Relaxed structures from a DFT study of Ni(CO)4 adsorbed on Ni/Si-terminated NiSi(111) precovered with 7.8 Ni per nm²

They can include metastable forms and reference structures, such as a clean host or a free molecule. Learned potentials proposed many of the starting structures, and made any amorphous part.

A slab (C4Ni52O4Si48), relaxed in rev-vdW-DF2 with the first 51 atoms held:
108
Lattice="12.2077 0 0 -3.6401 9.4845 0 0 0 27.5" pbc="T T F"
Si 10.925 0.632 6
Si 5.643 3.794 6
Si 0.36 6.955 6
Ni 10.224 2.833 6.214
Ni 4.942 5.995 6.214
Ni -0.341 9.156 6.214
Si 5.426 0.475 6.349
Si 0.144 3.637 6.349
Si 7.069 6.798 6.349
Si 1.746 1.488 6.425
Si 8.671 4.65 6.425
Si 3.389 7.811 6.425
Ni 3.874 2.291 6.56
Ni -1.409 5.453 6.56
Ni 5.516 8.614 6.56
Si 8.455 1.331 6.774
Si 3.172 4.492 6.774
Si -2.11 7.654 6.774
Ni 6.365 2.25 7.511
Ni 1.083 5.412 7.511
Ni 8.008 8.573 7.511
Ni -0.119 1.743 7.78
Ni 6.806 4.905 7.78
Ni 1.523 8.066 7.78
Si 9.998 2.662 8.517
Si 4.716 5.824 8.517
Si -0.567 8.985 8.517
Ni 2.372 1.702 8.731
Ni 9.297 4.863 8.731
Ni 4.015 8.025 8.731
Si 6.102 0.357 8.942
Si 4.499 2.505 8.866
Si 0.82 3.518 8.942
Si -0.783 5.667 8.866
Si 7.745 6.68 8.942
Si 6.142 8.828 8.866
Ni 8.229 1.16 9.077
Ni 2.947 4.321 9.077
Ni -2.336 7.483 9.077
Si 0.603 0.2 9.291
Si 7.528 3.361 9.291
Si 2.246 6.522 9.291
Ni 10.721 1.119 10.028
Ni 5.438 4.28 10.028
Ni 0.156 7.441 10.028
Ni 4.236 0.612 10.296
Ni -1.046 3.773 10.296
Ni 5.879 6.934 10.296
Si 2.147 1.531 11.033
Si 9.072 4.692 11.033
Si 3.789 7.854 11.033
Ni 6.724 0.576 11.234
Ni 1.447 3.742 11.243
Ni 8.368 6.893 11.24
Si 8.857 1.388 11.408
Si 5.213 2.388 11.417
Si 3.583 4.53 11.442
Si -0.084 5.548 11.423
Si -1.709 7.692 11.438
Si 6.855 8.704 11.426
Ni 0.408 0.049 11.623
Ni 7.331 3.205 11.608
Ni 2.049 6.366 11.613
Si -0.335 2.244 11.797
Si 6.561 5.395 11.797
Si 1.286 8.556 11.794
Ni 9.759 3.151 12.633
Ni 4.47 6.302 12.587
Ni -0.805 9.464 12.579
Ni 3.364 2.556 12.723
Ni 5 8.893 12.736
Ni -1.946 5.721 12.761
Si 6.438 0.284 13.52
Si 1.184 3.497 13.544
Si 8.093 6.591 13.528
Ni 0.5 5.688 13.645
Ni 5.799 2.498 13.668
Ni 7.458 8.814 13.675
Si 9.639 1.083 13.866
Ni -0.5 1.949 14.017
Si 7.848 3.381 14.037
Ni 6.365 5.096 14.003
Si -0.974 7.403 13.98
Ni 1.134 8.237 14.004
Si 0.94 0.172 14.13
Si 4.272 4.177 14.074
Si 2.587 6.474 14.066
Si 4.172 1.045 14.399
Si 5.818 7.378 14.395
Si -1.108 4.215 14.468
Ni 2.12 1.97 14.834
Ni 3.746 8.256 14.824
Ni 8.965 5.127 14.992
Ni 7.703 1.299 15.085
Ni 2.372 4.493 15.2
Ni -2.883 7.573 15.15
Ni 9.578 2.71 15.428
Ni 4.375 5.976 15.376
Ni -0.904 9.127 15.364
C 8.867 1.408 16.591
C 9.216 6.161 16.564
Ni -1.558 4.565 16.739
O 1.32 4.813 17.045
C 0.152 4.884 16.957
O 8.736 6.613 17.548
O 9.01 0.826 17.594
C 9.897 3.836 18.205
O 9.48 3.387 19.175

A slab (C4Ni52O4Si48), relaxed in rev-vdW-DF2 with the first 51 atoms held:
108
Lattice="12.2077 0 0 -3.6401 9.4845 0 0 0 27.5" pbc="T T F"
Si 10.925 0.632 6
Si 5.643 3.794 6
Si 0.36 6.955 6
Ni 10.224 2.833 6.214
Ni 4.942 5.995 6.214
Ni -0.341 9.156 6.214
Si 5.426 0.475 6.349
Si 0.144 3.637 6.349
Si 7.069 6.798 6.349
Si 1.746 1.488 6.425
Si 8.671 4.65 6.425
Si 3.389 7.811 6.425
Ni 3.874 2.291 6.56
Ni -1.409 5.453 6.56
Ni 5.516 8.614 6.56
Si 8.455 1.331 6.774
Si 3.172 4.492 6.774
Si -2.11 7.654 6.774
Ni 6.365 2.25 7.511
Ni 1.083 5.412 7.511
Ni 8.008 8.573 7.511
Ni -0.119 1.743 7.78
Ni 6.806 4.905 7.78
Ni 1.523 8.066 7.78
Si 9.998 2.662 8.517
Si 4.716 5.824 8.517
Si -0.567 8.985 8.517
Ni 2.372 1.702 8.731
Ni 9.297 4.863 8.731
Ni 4.015 8.025 8.731
Si 6.102 0.357 8.942
Si 4.499 2.505 8.866
Si 0.82 3.518 8.942
Si -0.783 5.667 8.866
Si 7.745 6.68 8.942
Si 6.142 8.828 8.866
Ni 8.229 1.16 9.077
Ni 2.947 4.321 9.077
Ni -2.336 7.483 9.077
Si 0.603 0.2 9.291
Si 7.528 3.361 9.291
Si 2.246 6.522 9.291
Ni 10.721 1.119 10.028
Ni 5.438 4.28 10.028
Ni 0.156 7.441 10.028
Ni 4.236 0.612 10.296
Ni -1.046 3.773 10.296
Ni 5.879 6.934 10.296
Si 2.147 1.531 11.033
Si 9.072 4.692 11.033
Si 3.789 7.854 11.033
Ni 6.732 0.58 11.23
Ni 1.446 3.736 11.243
Ni 8.371 6.9 11.248
Si 8.866 1.37 11.439
Si 5.203 2.39 11.43
Si 3.578 4.539 11.431
Si -0.065 5.545 11.422
Si -1.695 7.696 11.441
Si 6.85 8.708 11.415
Ni 0.408 0.031 11.6
Ni 7.333 3.202 11.627
Ni 2.052 6.374 11.636
Si -0.353 2.231 11.797
Si 6.577 5.4 11.799
Si 1.294 8.563 11.78
Ni 9.762 3.133 12.587
Ni 4.487 6.303 12.58
Ni -0.815 9.481 12.635
Ni -1.924 5.705 12.723
Ni 4.999 8.886 12.724
Ni 3.338 2.573 12.751
Si 6.453 0.287 13.508
Si 1.188 3.443 13.534
Si 8.121 6.634 13.545
Ni 5.783 2.512 13.682
Ni 0.523 5.645 13.669
Ni 7.431 8.828 13.655
Si 0.918 0.166 14.012
Ni -0.531 1.917 14.001
Si 4.303 4.246 13.996
Ni 6.419 5.088 14.006
Si -0.98 7.326 13.99
Ni 1.125 8.216 13.975
Si 9.585 1.016 14.062
Si 7.865 3.327 14.084
Si 2.595 6.464 14.107
Si 4.194 1.04 14.352
Si -1.107 4.196 14.397
Si 5.828 7.377 14.403
Ni 9.038 5.104 14.84
Ni 3.759 8.277 14.827
Ni 2.104 1.972 14.944
Ni 7.647 1.301 15.102
Ni 2.414 4.442 15.171
Ni -2.886 7.622 15.164
Ni -0.916 9.097 15.329
Ni 9.641 2.797 15.367
Ni 4.395 5.985 15.376
C 2.059 2.793 16.614
C -1.853 8.704 16.879
O 1.856 3.853 17.146
O -2.577 7.851 17.32
Ni 2.409 1.006 17.35
C 4.175 1.119 17.799
O 5.289 1.171 18.074
C 1.259 1.165 18.707
O 0.534 1.262 19.59

A slab (C4Ni52O4Si48), relaxed in rev-vdW-DF2 with the first 51 atoms held:
108
Lattice="12.2077 0 0 -3.6401 9.4845 0 0 0 27.5" pbc="T T F"
Si 10.925 0.632 6
Si 5.643 3.794 6
Si 0.36 6.955 6
Ni 10.224 2.833 6.214
Ni 4.942 5.995 6.214
Ni -0.341 9.156 6.214
Si 5.426 0.475 6.349
Si 0.144 3.637 6.349
Si 7.069 6.798 6.349
Si 1.746 1.488 6.425
Si 8.671 4.65 6.425
Si 3.389 7.811 6.425
Ni 3.874 2.291 6.56
Ni -1.409 5.453 6.56
Ni 5.516 8.614 6.56
Si 8.455 1.331 6.774
Si 3.172 4.492 6.774
Si -2.11 7.654 6.774
Ni 6.365 2.25 7.511
Ni 1.083 5.412 7.511
Ni 8.008 8.573 7.511
Ni -0.119 1.743 7.78
Ni 6.806 4.905 7.78
Ni 1.523 8.066 7.78
Si 9.998 2.662 8.517
Si 4.716 5.824 8.517
Si -0.567 8.985 8.517
Ni 2.372 1.702 8.731
Ni 9.297 4.863 8.731
Ni 4.015 8.025 8.731
Si 6.102 0.357 8.942
Si 4.499 2.505 8.866
Si 0.82 3.518 8.942
Si -0.783 5.667 8.866
Si 7.745 6.68 8.942
Si 6.142 8.828 8.866
Ni 8.229 1.16 9.077
Ni 2.947 4.321 9.077
Ni -2.336 7.483 9.077
Si 0.603 0.2 9.291
Si 7.528 3.361 9.291
Si 2.246 6.522 9.291
Ni 10.721 1.119 10.028
Ni 5.438 4.28 10.028
Ni 0.156 7.441 10.028
Ni 4.236 0.612 10.296
Ni -1.046 3.773 10.296
Ni 5.879 6.934 10.296
Si 2.147 1.531 11.033
Si 9.072 4.692 11.033
Si 3.789 7.854 11.033
Ni 6.73 0.579 11.226
Ni 1.445 3.735 11.243
Ni 8.371 6.9 11.245
Si 8.865 1.37 11.44
Si 5.199 2.387 11.438
Si 3.576 4.536 11.43
Si -0.067 5.543 11.426
Si -1.695 7.7 11.439
Si 6.85 8.709 11.415
Ni 0.407 0.032 11.599
Ni 7.329 3.202 11.629
Ni 2.051 6.373 11.63
Si -0.353 2.233 11.794
Si 6.577 5.399 11.795
Si 1.292 8.562 11.785
Ni 9.759 3.134 12.588
Ni 4.486 6.304 12.575
Ni -0.808 9.483 12.637
Ni -1.926 5.712 12.729
Ni 4.999 8.886 12.723
Ni 3.335 2.571 12.764
Si 6.444 0.295 13.502
Si 1.184 3.444 13.538
Si 8.111 6.626 13.538
Ni 5.777 2.514 13.691
Ni 0.523 5.648 13.67
Ni 7.436 8.822 13.656
Si 0.922 0.162 14.011
Ni -0.532 1.911 13.992
Si 4.304 4.256 13.98
Ni 6.417 5.086 14.001
Si -0.963 7.349 13.965
Ni 1.127 8.233 13.99
Si 9.587 1.007 14.066
Si 7.861 3.323 14.084
Si 2.593 6.473 14.098
Si 4.194 1.05 14.414
Si -1.108 4.194 14.396
Si 5.826 7.378 14.401
Ni 9.033 5.095 14.831
Ni 3.757 8.284 14.821
Ni 2.102 1.973 14.951
Ni 7.644 1.298 15.097
Ni -2.859 7.595 15.147
Ni 2.42 4.456 15.162
Ni 9.641 2.791 15.364
Ni 4.392 5.989 15.37
Ni -0.932 9.094 15.356
C 2.079 2.759 16.641
C -1.936 8.544 16.838
O 2.142 3.845 17.154
Ni 1.86 0.958 17.306
O -2.446 7.576 17.337
C 0.15 1.103 17.84
O 11.271 1.227 18.189
C 3.187 0.98 18.537
O 4.012 0.98 19.333

A slab (C4Ni52O4Si48), relaxed in rev-vdW-DF2 with the first 51 atoms held:
108
Lattice="12.2077 0 0 -3.6401 9.4845 0 0 0 27.5" pbc="T T F"
Si 10.925 0.632 6
Si 5.643 3.794 6
Si 0.36 6.955 6
Ni 10.224 2.833 6.214
Ni 4.942 5.995 6.214
Ni -0.341 9.156 6.214
Si 5.426 0.475 6.349
Si 0.144 3.637 6.349
Si 7.069 6.798 6.349
Si 1.746 1.488 6.425
Si 8.671 4.65 6.425
Si 3.389 7.811 6.425
Ni 3.874 2.291 6.56
Ni -1.409 5.453 6.56
Ni 5.516 8.614 6.56
Si 8.455 1.331 6.774
Si 3.172 4.492 6.774
Si -2.11 7.654 6.774
Ni 6.365 2.25 7.511
Ni 1.083 5.412 7.511
Ni 8.008 8.573 7.511
Ni -0.119 1.743 7.78
Ni 6.806 4.905 7.78
Ni 1.523 8.066 7.78
Si 9.998 2.662 8.517
Si 4.716 5.824 8.517
Si -0.567 8.985 8.517
Ni 2.372 1.702 8.731
Ni 9.297 4.863 8.731
Ni 4.015 8.025 8.731
Si 6.102 0.357 8.942
Si 4.499 2.505 8.866
Si 0.82 3.518 8.942
Si -0.783 5.667 8.866
Si 7.745 6.68 8.942
Si 6.142 8.828 8.866
Ni 8.229 1.16 9.077
Ni 2.947 4.321 9.077
Ni -2.336 7.483 9.077
Si 0.603 0.2 9.291
Si 7.528 3.361 9.291
Si 2.246 6.522 9.291
Ni 10.721 1.119 10.028
Ni 5.438 4.28 10.028
Ni 0.156 7.441 10.028
Ni 4.236 0.612 10.296
Ni -1.046 3.773 10.296
Ni 5.879 6.934 10.296
Si 2.147 1.531 11.033
Si 9.072 4.692 11.033
Si 3.789 7.854 11.033
Ni 6.731 0.579 11.226
Ni 1.446 3.735 11.243
Ni 8.371 6.9 11.245
Si 8.865 1.37 11.44
Si 5.199 2.387 11.437
Si 3.577 4.536 11.431
Si -0.067 5.543 11.425
Si -1.695 7.7 11.439
Si 6.85 8.709 11.415
Ni 0.408 0.032 11.6
Ni 7.33 3.202 11.629
Ni 2.051 6.373 11.631
Si -0.353 2.233 11.795
Si 6.577 5.399 11.795
Si 1.293 8.562 11.784
Ni 9.759 3.134 12.588
Ni 4.486 6.304 12.576
Ni -0.809 9.483 12.637
Ni -1.925 5.711 12.728
Ni 4.999 8.886 12.723
Ni 3.336 2.571 12.763
Si 6.446 0.294 13.502
Si 1.185 3.444 13.537
Si 8.113 6.626 13.539
Ni 5.779 2.513 13.69
Ni 0.523 5.648 13.669
Ni 7.436 8.821 13.656
Si 0.921 0.162 14.012
Ni -0.532 1.912 13.994
Si 4.305 4.254 13.982
Ni 6.418 5.086 14.002
Si -0.964 7.347 13.965
Ni 1.129 8.231 13.988
Si 9.588 1.007 14.067
Si 7.862 3.323 14.084
Si 2.594 6.471 14.098
Si 4.196 1.049 14.41
Si -1.107 4.194 14.396
Si 5.827 7.377 14.4
Ni 9.034 5.096 14.832
Ni 3.758 8.283 14.822
Ni 2.103 1.972 14.95
Ni 7.645 1.298 15.097
Ni -2.86 7.597 15.15
Ni 2.42 4.454 15.161
Ni 9.642 2.791 15.365
Ni 4.393 5.989 15.371
Ni -0.929 9.094 15.35
C 2.072 2.765 16.636
C -1.92 8.554 16.841
O 2.091 3.853 17.151
Ni 1.925 0.959 17.316
O -2.451 7.592 17.33
C 0.254 1.106 17.955
O 11.397 1.225 18.367
C 3.334 0.991 18.456
O 4.216 0.992 19.188

A slab (C4Ni52O4Si48), relaxed in rev-vdW-DF2 with the first 51 atoms held:
108
Lattice="12.2077 0 0 -3.6401 9.4845 0 0 0 27.5" pbc="T T F"
Si 10.925 0.632 6
Si 5.643 3.794 6
Si 0.36 6.955 6
Ni 10.224 2.833 6.214
Ni 4.942 5.995 6.214
Ni -0.341 9.156 6.214
Si 5.426 0.475 6.349
Si 0.144 3.637 6.349
Si 7.069 6.798 6.349
Si 1.746 1.488 6.425
Si 8.671 4.65 6.425
Si 3.389 7.811 6.425
Ni 3.874 2.291 6.56
Ni -1.409 5.453 6.56
Ni 5.516 8.614 6.56
Si 8.455 1.331 6.774
Si 3.172 4.492 6.774
Si -2.11 7.654 6.774
Ni 6.365 2.25 7.511
Ni 1.083 5.412 7.511
Ni 8.008 8.573 7.511
Ni -0.119 1.743 7.78
Ni 6.806 4.905 7.78
Ni 1.523 8.066 7.78
Si 9.998 2.662 8.517
Si 4.716 5.824 8.517
Si -0.567 8.985 8.517
Ni 2.372 1.702 8.731
Ni 9.297 4.863 8.731
Ni 4.015 8.025 8.731
Si 6.102 0.357 8.942
Si 4.499 2.505 8.866
Si 0.82 3.518 8.942
Si -0.783 5.667 8.866
Si 7.745 6.68 8.942
Si 6.142 8.828 8.866
Ni 8.229 1.16 9.077
Ni 2.947 4.321 9.077
Ni -2.336 7.483 9.077
Si 0.603 0.2 9.291
Si 7.528 3.361 9.291
Si 2.246 6.522 9.291
Ni 10.721 1.119 10.028
Ni 5.438 4.28 10.028
Ni 0.156 7.441 10.028
Ni 4.236 0.612 10.296
Ni -1.046 3.773 10.296
Ni 5.879 6.934 10.296
Si 2.147 1.531 11.033
Si 9.072 4.692 11.033
Si 3.789 7.854 11.033
Ni 6.728 0.577 11.248
Ni 1.449 3.741 11.229
Ni 8.371 6.898 11.242
Si 8.87 1.374 11.441
Si 5.208 2.385 11.415
Si 3.583 4.531 11.439
Si -0.08 5.551 11.431
Si -1.704 7.7 11.431
Si 6.86 8.706 11.422
Ni 0.409 0.051 11.635
Ni 7.333 3.193 11.6
Ni 2.049 6.364 11.628
Si -0.349 2.24 11.781
Si 6.572 5.393 11.797
Si 1.294 8.561 11.798
Ni 9.751 3.159 12.636
Ni 4.479 6.295 12.587
Ni -0.796 9.464 12.58
Ni 3.357 2.564 12.724
Ni 5 8.867 12.723
Ni -1.945 5.734 12.753
Si 6.477 0.31 13.544
Si 1.169 3.45 13.507
Si 8.112 6.605 13.534
Ni 5.788 2.504 13.655
Ni 0.5 5.674 13.683
Ni 7.447 8.808 13.669
Si 9.587 1.007 13.985
Ni -0.518 1.896 13.977
Si 7.843 3.327 14.012
Ni 6.394 5.079 14.001
Si -0.98 7.409 13.995
Ni 1.136 8.25 14.005
Si 0.952 0.142 14.106
Si 4.303 4.176 14.063
Si 2.581 6.489 14.083
Si 4.185 1.054 14.403
Si -1.089 4.204 14.362
Si 5.817 7.358 14.397
Ni 2.115 1.955 14.826
Ni 3.754 8.265 14.84
Ni 9.027 5.134 14.944
Ni 2.364 4.462 15.101
Ni 7.682 1.295 15.162
Ni -2.869 7.605 15.169
Ni 9.646 2.774 15.332
Ni 4.358 5.958 15.366
Ni -0.889 9.147 15.376
C 8.974 5.953 16.615
C 8.702 2.356 16.874
O 8.789 7.018 17.142
O 8.004 1.483 17.318
Ni 9.268 4.161 17.352
C -1.194 4.265 17.874
O -0.092 4.311 18.191
C 8.038 4.318 18.639
O 7.258 4.416 19.473
